Simulation summary

formula & space group & system & functional & remark & result \\
\hline
trigonal Sn$_4$C$_3$Ge & P3m1 & biaxial ε$_∥$ = -3.6%, (11$\bar{2}$0) plane & revPBE & - & density of states within about 0.2 eV of the Fermi level 0.167 states/eV per atom \\
LaRu3Si2 & P6/mmm & +4.5% biaxial strain in the (0001) plane, other dimensions held & DFT-PBE & - & density of states within about 0.2 eV of the Fermi level 0.896 states/eV per atom; energy relative to the unstrained cell 66.31 meV/atom; mean in-plane stress, positive in tension 12.31 GPa \\
cubic K$_2$InGaCl$_6$ & Fm$\bar{3}$m & using the K$_2$AuGaCl$_6$ cell parameters & DFT (LDA) & doubtful & density of states within about 0.2 eV of the Fermi level 0.051 states/eV per atom \\
rhombohedral Ni$_3$Cu$_3$Sn$_2$ & R3m & under 4.5 GPa & DFT-PBEsol & - & density of states within about 0.2 eV of the Fermi level 0.438 states/eV per atom \\
cubic Ta & Im$\bar{3}$m & under uniaxial strain of +1.6% in the [110] direction & DFT-PBE & - & density of states within about 0.2 eV of the Fermi level 1.365 states/eV per atom; mean Fermi velocity 5.795 10⁵ m/s; energy relative to the unstrained cell 2.612 meV/atom; uniaxial stress, positive in tension 2.985 GPa \\
TaMo2 & Fmmm & -0.75% biaxial strain in the (001) plane & DFT (LDA) & - & density of states within about 0.2 eV of the Fermi level 0.530 states/eV per atom \\
tetragonal YTaAg$_3$Ga$_3$ & P$\bar{4}$m2 & biaxial ε$_∥$ = +1%, (110) plane & DFT-r2SCAN & doubtful & density of states within about 0.2 eV of the Fermi level 0.463 states/eV per atom \\
tetragonal Pt$_6$InBi & P4/mmm & - & TPSS & - & density of states within about 0.2 eV of the Fermi level 0.436 states/eV per atom \\
Al2Ru & I4/mcm & at 9 GPa & DFT-PBEsol & - & density of states within about 0.2 eV of the Fermi level 0.374 states/eV per atom \\
MoW2 & I4/mmm & - & DFT-PBE & - & density of states within about 0.2 eV of the Fermi level 0.516 states/eV per atom; mean Fermi velocity 7.298 10⁵ m/s \\
tetragonal CeTi$_2$Ga$_2$Sb & P4mm & - & DFT-PBE & doubtful & density of states within about 0.2 eV of the Fermi level 1.723 states/eV per atom \\
orthorhombic LiAg$_3$Pd$_2$H$_4$ & Amm2 & under uniaxial strain of +1% in the [100] direction & DFT-PBE & - & density of states within about 0.2 eV of the Fermi level 0.131 states/eV per atom; energy relative to the unstrained cell 0.154 meV/atom; uniaxial stress, positive in tension 0.578 GPa \\